At the LAK on r2SCAN geometries level, Si3Ge (P-4m2) with In on 1.56% of the Ge sites (1.9×10²⁰ cm⁻³) (ordered alloy, periodic array of neutral dopants, at the undoped r2SCAN lattice, no spin-orbit coupling) (remark: not checked against measurements; the Fermi level is uncertain) shows a Fermi level below the valence band edge of 0.099 eV and a Fermi level below the conduction band edge of 0.957 eV.
According to rev-vdW-DF2, Ir(cyclo[CH2CHCHCHCHCH])(EtCp) adsorbed on Ir(211) (remark: this method missed its lab check) has a formation energy (against Ir(s), CH4(g) and H2(g)) of 8.69 eV.
According to harmonic transition-state theory on optB88-vdW//rev-vdW-DF2, Al(CH3)3(a) → Al(CH3)2(a) + CH3(a) at the Al-terminated Al3Ti(110) surface (remark: the same calculation in rev-vdW-DF2 missed its lab check on barriers; no saddle, as the path falls straight to the products; further bonds break past the saddle) has a log10 of the forward rate constant in s⁻¹ (200 °C) of 13.0, a log10 of the forward rate constant in s⁻¹ (300 °C) of 13.1, a log10 of the forward rate constant in s⁻¹ (400 °C) of 13.1, a log10 of the backward rate constant in s⁻¹ (300 °C, per site at unit coverages) of 10.1 and a log10 of the reaction probability per collision from the gas (300 °C) of 0.0.
At the rev-vdW-DF2 level, solid Al2(C8H20N3)H5 (C8H20N3 has SMILES CN(C)CC[N-]CCN(C)C) (molecular solid, space group P212121, 4 formula units in the primitive cell) shows a mean Al-N bond length of 2.094 Å, a shortest intermolecular H-H contact of 2.23 Å, a shortest intermolecular C-H contact of 2.86 Å, a shortest intermolecular C-C contact of 3.66 Å and a shortest intermolecular Al-C contact of 3.83 Å.
According to optB88-vdW//rev-vdW-DF2, the (111) facet of NiSi, Ni/Si-terminated, with adsorbed NH2 (lateral cell area: 1.16 nm²) (remark: not checked against measurements; the surface itself rearranges) has a mean formation energy per adsorbate (12.1 per nm², against NH3(g) and H2(g)) of -0.44 eV.
At the ωB97M(2)//PBE0-D3(BJ) level, the gas-phase reaction Zr(OEt)4 → Zr(OH)(OEt)3 + C2H4 (remark: not checked against measurements) shows an activation enthalpy at 298 K (one step) of 276.5 kJ/mol.
At the r2SCAN level, the bcc Ta(110) / MnP-type NiSi(010) junction (stack given from the bottom upwards, 11:3 matched surface cells, coherency strain up to 0.8%, azimuthal misorientation 7° between successive crystals' close-packed rows) (remark: this method missed its lab check; an idealized interface; a lower structure may exist) shows a work of adhesion (between the lower Ta and the upper NiSi) of 4.14 J/m².
According to ωB97M-V//ωB97X-D3(BJ), gaseous AlH3 (name: aluminium trihydride) (remark: not checked against measurements) has a vertical electron affinity of 0.10 eV, an adiabatic electron affinity of 0.25 eV and an anion vertical detachment energy of 0.82 eV.
According to optB88-vdW on rev-vdW-DF2 geometries, an ordered monolayer of the thiol C8H18S (R-SH → RS* + ½ H2, R = octyl) on unmodified TiN (100) surface (molecular coverage 4.48 nm⁻², 2 per periodic cell) (remark: this kind of calculation missed its lab check; such changes were mostly too negative; noisy by about 0.05 eV) has a change in work function on coating of 0.93 eV.
According to a collision-limit estimate on ωB97M-V//PBE0-D3(BJ), the gas-phase reaction BiEt → Bi + Et (remark: not checked against measurements) has a log10 of an upper bound on the high-pressure rate constant in s⁻¹ (200 °C) of -0.2, a log10 of an upper bound on the high-pressure rate constant in s⁻¹ (300 °C) of 2.7 and a log10 of an upper bound on the high-pressure rate constant in s⁻¹ (400 °C) of 4.7.
According to HSE06, a Fe-on-Hf substitution (Fe_Hf) in ordered Hf0.5Zr0.5O2 (Pc, no. 7) (polar orthorhombic phase, Hf and Zr in alternate (001) planes, charge -1, spin 5/2, about C1 symmetry, nucleus: Hf with 7 O at 2.03 to 2.30 Å, 3.71 Å from the atom with the most spin) (remark: hardly checked against measurements for such a metal; the isotropic part lacks core polarization) has an isotropic ¹⁷⁷Hf hyperfine coupling a of 1.43 MHz and an axial ¹⁷⁷Hf hyperfine coupling b (A∥ = a + 2b) of 0.21 MHz.
At the RPBE//r2SCAN+rVV10 level, the reaction Hf(MeCp)2Me2 → Hf(MeCp)Me2* + MeCp* (Hf(MeCp)2Me2 = dimethylbis(methylcyclopentadienyl)hafnium) on clean (111) surface of platinum (slab cell with a surface area of 1.07 nm²) (remark: not checked against measurements; its electronic state is in doubt) shows a reaction energy (from the separated reactants to the adsorbed products, with the surface annealed) of -0.07 eV.